When a loss peak (mostly the O-H stretch of hydrogen-bonded OH bonded to Si) in the infrared difference spectrum (after less before, reacting groups only, field normal to the surface, 20 cm-1 line width) of the step O-H* + SiMe3(NMe2) → O-SiMe3* + HNMe2 on (0001) surface of α-quartz SiO2 bearing 9.7 geminal silanols per nm² (in-plane cell area of 1.4 nm²) is calculated with r²SCAN+rVV10 (remark: such values missed their lab check in r2SCAN+rVV10; the product may have lower forms), the harmonic frequency is 3420 cm-1.

We ran rev-vdW-DF2 on H transfer to the surface (Si3H8* → SiH3SiHSiH3* + H*) on the Si-terminated Mo3Si(110) slab with a preadsorbed Cl layer of 8.9 atoms nm⁻² (in-plane cell area 1.35 nm²) (remark: this method missed its lab check on clean surfaces' barriers; the saddle has no imaginary mode on a rigid slab; the layer rearranges into a higher form than its reference, and a lower one may exist; the barrier may be too low, as DFT didn't follow the whole path; the saddle is mainly another motion than the bond's breaking) and found that its Ea from the adsorbed reactant is 2.16 eV and its apparent activation barrier, referenced to the gas-phase reactant is 1.78 eV.

We ran DFT-PBEsol on monoclinic ZrO2, space group P21/c, with Mg on 6.25% and Nb on 12.5% of cation sites (unstressed, disorder represented by a single Zr26Nb4Mg2O64 quasirandom cell) (remark: not checked against measurements) and found that its pseudocubic lattice parameter, shortest axis is 5.096 Å, its intermediate pseudocubic lattice constant is 5.184 Å and its longest pseudocubic lattice constant is 5.270 Å.

We ran HSE06 ΔSCF on r²SCAN+rVV10 geometries on an O atom (in C4H10AlO4; bonded to O and C) of the adsorbed product of the step O-AlMe(OiPr)* + O3 → O-AlMe(OCMe2-OOOH)* (earlier: AlMe2(OiPr) monomer binds at O-H and loses Me as CH4) on (0001)-oriented α-Al2O3 with its surface hydroxylated to 15.3 bridging OH per nm² (areal coverage of 0.73 per square nanometer) (remark: not checked against measurements; the product may have lower forms; less sure, as electrons probably drifted into a level that the hole pulls down) and found that its BE(O 1s) − BE(O 1s, O bonded to O in O3 gas) is -4.18 eV.